Simulation summary

Task: estimate the HSE06+D3 result for InCl [Cmcm].
Answer: computed energy band gap 1.40 eV